DFT results

We ran r²SCAN on cubic In3Sn (Fm-3m) and found that its 5s orbital population per In atom (occupied states) is 1.4, its In 5s-band center vs. E_F (occupied states) is -4.43 eV, its 5p orbital population per In atom (occupied states) is 1.6, its In 5p-band center vs. E_F (occupied states) is -3.79 eV, its 5s orbital population per Sn atom (occupied states) is 1.6 and its Sn 5s-band center vs. E_F (occupied states) is -6.45 eV.
When monoclinic Cu2Au3 (C2/m) is calculated with r²SCAN, the 3d orbital population per Cu atom (occupied states) is 9.8, the Cu 3d-band center vs. E_F (occupied states) is -2.46 eV, the 5d orbital population per Au atom (occupied states) is 9.8 and the Au 5d-band center vs. E_F (occupied states) is -4.66 eV.
When trigonal BiSnSbO6 (P-31c) is calculated with r²SCAN, the 2p orbital population per O atom (occupied states) is 5.0 and the centroid of the occupied O 2p PDOS (E_VBM = 0) is -2.97 eV.
When triclinic Ge7Si25 (P1) is calculated with r²SCAN, the 4s orbital population per Ge atom (occupied states) is 1.3, the centroid of the occupied Ge 4s PDOS (E_VBM = 0) is -9.32 eV, the 4p orbital population per Ge atom (occupied states) is 2.8, the centroid of the occupied Ge 4p PDOS (E_VBM = 0) is -3.60 eV, the 3p orbital population per Si atom (occupied states) is 2.8 and the centroid of the occupied Si 3p PDOS (E_VBM = 0) is -3.79 eV.
When tetragonal SrNi4As3 (P4/mmm) is calculated with r²SCAN, the 3d orbital population per Ni atom (occupied states) is 8.9, the Ni 3d-band center vs. E_F (occupied states) is -2.15 eV, the 4s orbital population per As atom (occupied states) is 1.7, the As 4s-band center vs. E_F (occupied states) is -11.94 eV, the 4p orbital population per As atom (occupied states) is 4.0 and the As 4p-band center vs. E_F (occupied states) is -4.19 eV.
When BaBeUN3 (P21/m) is calculated with r²SCAN, the 2p orbital population per N atom (occupied states) is 4.0 and the centroid of the occupied N 2p PDOS (E_VBM = 0) is -3.04 eV.
When C8H8N6O3 (P-1) is calculated with r2SCAN+rVV10, the 2p orbital population per C atom (occupied states) is 2.4, the centroid of the occupied C 2p PDOS (E_VBM = 0) is -5.62 eV, the 1s orbital population per H atom (occupied states) is 0.6, the centroid of the occupied H 1s PDOS (E_VBM = 0) is -6.49 eV, the 2p orbital population per O atom (occupied states) is 4.5 and the centroid of the occupied O 2p PDOS (E_VBM = 0) is -3.17 eV.
When tetragonal ScNb2Ga2 (P4/mbm) is calculated with r²SCAN, the 3d orbital population per Sc atom (occupied states) is 1.8, the Sc 3d-band center vs. E_F (occupied states) is -1.21 eV, the 4d orbital population per Nb atom (occupied states) is 4.4, the Nb 4d-band center vs. E_F (occupied states) is -1.55 eV, the 4s orbital population per Ga atom (occupied states) is 1.0 and the Ga 4s-band center vs. E_F (occupied states) is -6.74 eV.
We ran r2SCAN+rVV10 on orthorhombic Pb(IO3)2 (Pbcn) and found that its 2p orbital population per O atom (occupied states) is 4.9 and its centroid of the occupied O 2p PDOS (E_VBM = 0) is -2.50 eV.
When Ga2Te2BrCl (Cm) is calculated with r2SCAN+rVV10, the 4s orbital population per Ga atom (occupied states) is 1.1, the centroid of the occupied Ga 4s PDOS (E_VBM = 0) is -6.60 eV, the 4p orbital population per Ga atom (occupied states) is 1.7, the 5s orbital population per Te atom (occupied states) is 1.7, the centroid of the occupied Te 5s PDOS (E_VBM = 0) is -10.25 eV and the 5p orbital population per Te atom (occupied states) is 4.1.
We ran r²SCAN on hexagonal GdPtSn (P-62m) and found that its 5s orbital population per Sn atom (occupied states) is 1.3, its Sn 5s-band center vs. E_F (occupied states) is -8.04 eV, its 5p orbital population per Sn atom (occupied states) is 2.8 and its Sn 5p-band center vs. E_F (occupied states) is -3.25 eV.
When monoclinic BaIn2Sn3 (C2/m) is calculated with r²SCAN, the 5s orbital population per Sn atom (occupied states) is 1.5, the Sn 5s-band center vs. E_F (occupied states) is -6.98 eV, the 5p orbital population per Sn atom (occupied states) is 2.6 and the Sn 5p-band center vs. E_F (occupied states) is -2.87 eV.